First-principles data

Sc2Ti2Ni7Pd5 (space group I-42m), -3% biaxial strain in the (001) plane | MACE-MPA-0 (machine-learned potential) | energy relative to the unstrained structure 20.18 meV/atom | average of the two in-plane principal stresses (tension taken as positive) -8.122 GPa
ordered SrAgP₀.₅Sb₀.₅ (space group P-6m2), +1.5% biaxial strain in the (10-10) plane | r²SCAN | energy relative to the unstrained structure 3.259 meV/atom | average of the two in-plane principal stresses (tension taken as positive) 1.358 GPa
WIrO₄ (space group I4₁md), +0.8% uniaxial strain along [100] | CHGNet 0.3.0 (machine-learned potential) | energy relative to the unstrained structure 0.673 meV/atom | applied uniaxial stress (σ > 0 for tension) 1.936 GPa
TiSiGe (space group P2/c), -4.5% biaxial strain in the (010) plane, other dimensions held | PET-OMAD-S (machine-learned potential) | energy relative to the unstrained structure 61.66 meV/atom | average of the two in-plane principal stresses (tension taken as positive) -17.02 GPa